Computed values

Compound & Symmetry & System & Functional & Calculated largest spacing between adjacent energy levels near the Fermi level [eV] & Calculated energy gap between occupied and unoccupied states [eV] & net spin magnetic moment per cell [μ_B] & Maximum local spin moment [μ_B] \\
\hline
TaVO5 & Pnma & neutral O vacancy (site 1 of 4), 28-atom cell & DFT-HSE06 & 1.799 & 0.861 & 2 & 1.649 \\